Computed values

Y3ScP4 (space group R3m)
functional: r²SCAN
magnetic moment: 0.00 Bohr magnetons per atom

Ti5Co2NiC5 (space group P4/mmm)
functional: r²SCAN
magnetic moment: 0.00 Bohr magnetons per atom

YMoN2 (space group P4/mmm)
functional: r²SCAN
magnetic moment: 0.00 Bohr magnetons per atom

TlCd5O(OH)6F5 (space group P1)
functional: r2SCAN+rVV10
magnetic moment: 0.00 Bohr magnetons per atom